Simulation summary

amorphous In-Ga-Zn-O (In:Ga:Zn = 2:1:1), In atom (with a share of the trapped electrons; neighbours O at 2.08, 2.15 and 2.18 Å; nearest metal In at 2.85 Å; 2.3 Å from the defect) at an O vacancy holding one H (charge -1; as H on metal; the missing O was bonded to 1 In and 2 Ga; nearest metals Ga at 1.9 Å, Ga at 2.0 Å, In at 2.3 Å, In at 3.0 Å and Zn at 3.5 Å) / r2SCAN meta-GGA (remark: a learned potential made the glass; it may ionize in a larger cell; metals trap two of the electrons, and in HSE06 such forms are almost never as stable as charge +1) / gain of s electrons in the atom's sphere (relative to the same atom without the defect) 0.19
amorphous In-Ga-Zn-O (In:Ga:Zn = 1:3:6), Ga atom (with a share of the trapped electrons; neighbours O at 1.88, 1.90 and 1.90 Å; nearest metal Ga at 2.39 Å; 1.27 Å from the defect) at an O vacancy with one H 3.7 Å away (charge -1; as H on metal; the missing O was bonded to 1 Ga and 3 Zn; the metals nearest to the vacant site are Ga at 1.3 Å, Ga at 1.7 Å, Zn at 2.3 Å, Zn at 3.3 Å and Zn at 3.4 Å) / r2SCAN meta-GGA (remark: a learned potential made the glass; metals trap two of the electrons, and in HSE06 such forms are almost never as stable as charge +1) / gain of s electrons in the atom's sphere (relative to the same atom without the defect) 0.10
amorphous InGaZnO₄, In atom (with a share of the trapped electrons; neighbours O at 2.15, 2.19, 2.22 and 2.33 Å; nearest metal Ga at 2.68 Å; 4.92 Å from the defect) at an O vacancy holding one H (charge -1; as H on metal; the missing O was bonded to 1 In, 2 Ga and 1 Zn; nearest metals Zn at 1.9 Å, Ga at 1.9 Å, In at 2.5 Å, Ga at 2.9 Å and Ga at 3.1 Å) / r2SCAN meta-GGA (remark: a learned potential made the glass; it may ionize in a larger cell; metals trap two of the electrons, and in HSE06 such forms are almost never as stable as charge +1; includes a lasting rearrangement of the glass) / gain of s electrons in the atom's sphere (relative to the same atom without the defect) 0.13
amorphous In-Ga-O with In:Ga = 2:1, In atom (with a share of the trapped electrons; neighbours O at 2.14, 2.20 and 2.38 Å; nearest metal In at 3.33 Å; 2.53 Å from the defect) at interstitial H (charge -1; as a hydroxyl; nearest metals Ga at 2.4 Å, In at 2.5 Å, In at 2.7 Å, In at 2.9 Å and In at 3.0 Å) / r2SCAN meta-GGA (remark: a learned potential made the glass; the structure isn't a minimum in HSE06; it may ionize in a larger cell; metals trap two of the electrons, and in HSE06 such forms are almost never as stable as charge +1) / gain of s electrons in the atom's sphere (relative to the same atom without the defect) 0.29